{"formula": "gas-phase reaction Al(C2H5)Br2 → AlHBr2 + C2H4", "xc": "RPBE//PBE0-D3(BJ)", "remark": "the same calculation in ωB97M-V missed its lab check on main-group barriers", "activation enthalpy of an individual reaction step at 298 K [kJ/mol]": 139.6}
{"formula": "ullmannite-type NiSbSe", "case": "r2SCAN structure", "xc": "LAK", "ρλ at constant λ [×10⁻¹⁶ Ω m²]": 23.7}